Simulation summary

rhombohedral Mg7Se2Te5 (R3m, #160), +3.6% shear strain between [11-20] and [0001] by CAM-B3LYP (remark: doubtful: the k-mesh, or the interpolation on it, may be too coarse) => computed direct gap E_g,dir 7.708 eV
Cd3ZnSe3Te (Pm), -2.4% biaxial strain in the (010) plane, other dimensions held by LC-ωPBE => computed direct gap E_g,dir 6.354 eV
rhombohedral ZnS (R3m, #160) by HSE06 hybrid DFT => computed direct gap E_g,dir 3.324 eV; vs experiment: ZnS (zincblende, F-43m): band gap = 3.68 eV (300 K)
orthorhombic CN (Pnnm, #58), +1% uniaxial strain along [010] by HSE06 hybrid DFT => computed direct gap E_g,dir 6.096 eV, total energy per atom referenced to zero strain 0.945 meV per atom, uniaxial stress (tension positive) 4.966 GPa